Calculated properties

crystal & symmetry & functional & ΔEf [eV atom⁻¹] \\
\hline
BaLaMgSbO6 & F-43m & DFT (r2SCAN) & -2.8 \\
calcium platinum silicide (CaPt2Si4) & Pnma & DFT (r2SCAN) & -0.6 \\